Simulation summary

OH-terminated α-cristobalite SiO2(101) bearing 4.9 single Si–OH groups per square nanometer, C atom (bonded to 2 H, O and C; one of 4 alike) of intact adsorbed Ti(OEt)4, coverage 0.61 per nm² by r2SCAN ΔSCF on r2SCAN+rVV10 geometries (remark: not checked against measurements) -> core-level C 1s binding-energy shift (relative to C bonded to 2 H, O and C in gaseous Ti(OEt)4) -0.46 eV, initial-state part of the C 1s shift (relative to C bonded to 2 H, O and C in gaseous Ti(OEt)4) 0.27 eV, final-state (screening) part of the C 1s shift (relative to C bonded to 2 H, O and C in gaseous Ti(OEt)4) -0.73 eV
uncovered (0001) face of ruthenium, C atom (in C14H17Ru; bonded to 3 C and Ru; C-C 1.44 to 1.50 Å, C-Ru 2.18 Å) of the adsorbed product of the step Ru(EtCp)2 → C14H17Ru* + H* (Ru(EtCp)2 dissociates at a C-H bond of an ethyl's CH3), coverage 0.99 per nm² by r2SCAN ΔSCF on r2SCAN+rVV10 geometries (remark: not checked against measurements; the product may have lower forms) -> core-level C 1s binding-energy shift (relative to C bonded to 3 C and Ru in gaseous Ru(EtCp)2, after adding the adsorbate-free surface's work function) 0.45 eV, initial-state part of the C 1s shift (relative to C bonded to 3 C and Ru in gaseous Ru(EtCp)2, after adding the adsorbate-free surface's work function) 2.57 eV, final-state (screening) part of the C 1s shift (relative to C bonded to 3 C and Ru in gaseous Ru(EtCp)2, after adding the adsorbate-free surface's work function) -2.12 eV
clean α-Al2O3(0001), C atom (bonded to 2 F and C, and to Al of the surface) of intact adsorbed hexafluorobutadiene, coverage 0.73 per nm² by HSE06 ΔSCF on r2SCAN+rVV10 geometries (remark: not checked against measurements) -> ΔE_B(C 1s) relative to C coordinated by 2 F and one C in C4F6 gas -3.11 eV
uncovered (110) face of molybdenum, C atom (in C2H5Zn; bonded to 2 H, C and Zn) of the adsorbed product of the step ZnEt2 → ZnEt* + Et*, coverage 0.89 per nm² by RPBE ΔSCF on r2SCAN+rVV10 geometries (remark: not checked against measurements; the product may have lower forms; a charge-transfer final state, so the main line may lie higher) -> core-level C 1s binding-energy shift (relative to C bonded to 2 H, C and Zn in gaseous ZnEt2, after adding the adsorbate-free surface's work function) -1.73 eV
clean m-HfO2(-111), C atom (bonded to 3 H and Ga; C-Ga 1.99 Å) of intact adsorbed GaMe3, coverage 0.76 per nm² by HSE06 ΔSCF on r2SCAN+rVV10 geometries (remark: not checked against measurements) -> C 1s core-level shift (CLS) referenced to C with 3 H and one Ga as bonded neighbors in the free TMGa molecule -1.01 eV